Calculated properties

trigonal Cs₂BaTiS₄ in P3̄m1
functional: PET-OMat-S (machine-learned potential)
K0: 28 GPa